LiSrMgSiN3 in C2/m by DFT (PBEsol) => average bond length from Sr to its 4 closest atoms 2.627 Å